TaReSi (tantalum rhenium silicide) (Ima2) | r2SCAN | shear modulus of elasticity 124 GPa | Young modulus 323 GPa